DFT results

| formula | symmetry | case | functional | remark | calculated band gap [eV] |
|---|---|---|---|---|---|
| Zn4BeSeTe4 | Imm2, #44 | +1.5% biaxial strain in the (100) plane | TASK | - | 2.57 |
| CsRbLi4AsP | Pmm2 | - | DD-RSH-CAM | - | 1.81 |
| Zn4S2SeTe | Amm2 | - | DSH | - | 2.20 |
| Ir5Nb3 | Amm2, #38 | - | DFT-LDA | - | 0.00 |
| Al7P4Sb3 | R3m, #160 | on the lattice of Ga7P4Sb3 | HSE06 hybrid DFT | - | 0.81 |
| CdI2-type NiO2 | - | +0.8% uniaxial strain along [1-100] | HSE06+D3 | doubtful: two programs disagree under rVV10 | 2.60 |
| AlBN2 | Pmn21, #31 | -1% biaxial strain in the (001) plane | HSE06 hybrid DFT | - | 5.76 |
| ordered Zn0.75Cd0.25Te | P-43m, #215 | - | HSE06 hybrid DFT | - | 1.98 |
| Nb2BP | P63/mmc | - | r2SCAN+SOC | - | 0.00 |
| Ga2AlPSb2 | I-4m2, #119 | - | DSH | - | 1.21 |
| CaN2Cl2 | C2/m, #12 | +2.4% biaxial strain in the (001) plane | evGW@r2SCAN | - | 10.85 |
| Cs2Ac2SeS3 | Pm | +0.8% uniaxial strain along [100] | HSE06 hybrid DFT | - | 3.39 |
| Al3AuCa3Si2 | P-62m, #189 | - | HSE06 hybrid DFT | - | 0.00 |
| SO3 | P6322 | - | HSE06 hybrid DFT | - | 0.90 |
| Mg2CdO3 | P-6m2 | - | HSE06 hybrid DFT | - | 2.40 |
| Tl2SBr5Cl | I4mm | - | HSE06 hybrid DFT | - | 2.31 |
| KHBr2 | C2/c | on the lattice of KHI2 | r2SCAN+D3(BJ)-ATM | - | 4.93 |
| Ir2BaSb2 | I4/mmm, #139 | - | rev-vdW-DF2 | - | 0.00 |
| TaNb3AsBi3 | Pmm2, #25 | -1.2% uniaxial strain along [010] | HISS | - | 0.00 |
| NbTi3C2N2 | P4mm, #99 | on the lattice of Ti3VC2N2 | SCAN | - | 0.00 |
| B5N3PAs | Imm2, #44 | +4.5% biaxial strain in the (100) plane | HSE06 hybrid DFT | - | 0.83 |
| ordered CdS0.4Te0.6 | I-4m2, #119 | - | LAK | - | 1.05 |
| ordered Sc0.5Al0.5N | P3m1, #156 | - | HSE06 hybrid DFT | - | 4.44 |
| BeAg2GeTe3Se | P1 | +3% biaxial strain in the (001) plane | DFT-LDA | - | 0.21 |
| dolomite-type BaB2TiO6 | - | - | r2SCANh | - | 3.92 |
| Ta3Zr3SiAs2 | P-62m, #189 | - | HSE06 hybrid DFT | - | 0.00 |
| In3Mg | Pm-3m, #221 | - | HISS+SOC | - | 0.00 |
| Pt2V | Cmcm, #63 | - | HSE06 hybrid DFT | - | 0.00 |
| sinoite (Si2N2O) | - | +1.6% biaxial strain in the (100) plane | GGA-PBEsol | - | 4.76 |
| Ru2Si | Fm-3m, #225 | - | TM | - | 0.00 |
| V2MgO6 | C2/m, #12 | -2.4% biaxial strain in the (010) plane, other dimensions held | r2SCAN meta-GGA | - | 3.08 |
| Ga5InP4As2 | P3m1, #156 | - | HSE06 hybrid DFT | - | 1.19 |